Simulation summary

Task: estimate the transition-state theory on optB88-vdW//r²SCAN+rVV10 result for H2 adsorbed on a full inhibitor layer of hexanethiol (bound by HexSH → C6H13* + S* + ½ H2; 2.6 per nm²) on bare Mo(110) (1.54 nm² cell, gas at 10 Pa) (remark: r2SCAN+rVV10 missed its lab check on layers' densities and losses).
Answer: log10 of the equilibrium fractional coverage by the intact molecule, ignoring reactions (250 °C) -6.9

Q: What does transition-state theory on rev-vdW-DF2//r²SCAN+rVV10 give for MoO2Cl2 adsorbed on a full inhibitor layer of aniline (bound by aniline → C6H6N* + ½ H2; 1.9 per nm²), less one molecule per cell, on Ru(0001) (clean surface) (surface cell area 1.57 nm², p = 10 Pa) (remark: not checked against measurements; with estimated vibrations)?
A: The log10 of the equilibrium fractional coverage by the intact molecule, ignoring reactions (400 °C) is 0.0.

Task: estimate the transition-state theory on HSE06-D3(BJ)//r²SCAN+rVV10 result for MoCl5 adsorbed on (101)-oriented α-cristobalite SiO2 with surface Si–H species at an areal density of 4.9 nm⁻² (surface cell area 1.63 nm², p = 10 Pa) (remark: not checked against measurements).
Answer: log10 of the equilibrium fractional coverage by the intact molecule, ignoring reactions (250 °C) -7.5

Q: What does transition-state theory on r²SCAN+rVV10 give for HfI4 adsorbed on a full inhibitor layer of acetic acid (bound by AcOH + OH* → C2H3O2* + H2O; 6.7 per nm²) on a-HfO2 slab with 6.7 surface OH per nm² (surface cell area 1.19 nm², p = 10 Pa) (remark: not checked against measurements; one patch of a glass that a learned potential made; with estimated vibrations)?
A: The log10 of the equilibrium fractional coverage by the intact molecule, ignoring reactions (250 °C) is -0.2.

Q: What does transition-state theory on optB88-vdW//r²SCAN+rVV10 give for MoO2Br2 adsorbed on a full inhibitor layer of aniline (bound by aniline + OH* → C6H6N* + H2O; 4.5 per nm²) on a-Al2O3 slab with 7.2 surface OH per nm² (surface cell area 1.11 nm², p = 10 Pa) (remark: not checked against measurements; one patch of a glass that a learned potential made; the slab has a lower form; with estimated vibrations)?
A: The log10 of the equilibrium fractional coverage by the intact molecule, ignoring reactions (400 °C) is -10.9.

Task: estimate the transition-state theory on rev-vdW-DF2//r²SCAN+rVV10 result for (benzene)(1,3-cyclohexadiene)ruthenium adsorbed on Co(0001) (clean surface) (surface cell area 0.84 nm², p = 10 Pa) (remark: this method missed its lab check on desorption; crowded by its periodic images; the adsorbed molecule has a nearly broken bond).
Answer: log10 of the equilibrium fractional coverage by the intact molecule, ignoring reactions (250 °C) 0.0

Task: estimate the transition-state theory on rev-vdW-DF2//r²SCAN+rVV10 result for H2 adsorbed on β-Si3N4(0001) with 6.0 OH and 6.0 NH per nm², carrying the product of O-H* + MoCl5 → O-MoCl4* + HCl (surface cell area 1.50 nm², p = 10 Pa) (remark: not checked against measurements; the precursor's own reaction is doubtful; the slab has a lower form).
Answer: log10 of the equilibrium fractional coverage by the intact molecule, ignoring reactions (250 °C) -6.9

Q: What does transition-state theory on HSE06-D3(BJ)//r²SCAN+rVV10 give for bis(tert-butylimido)bis(dimethylamido)molybdenum adsorbed on a-Ta2O5 slab with 4.7 surface OH per nm² (surface cell area 1.27 nm², p = 10 Pa) (remark: not checked against measurements; a lower, reacted state exists; crowded by its periodic images; one patch of a glass that a learned potential made; the slab has a lower form)?
A: The log10 of the equilibrium fractional coverage by the intact molecule, ignoring reactions (250 °C) is -0.1.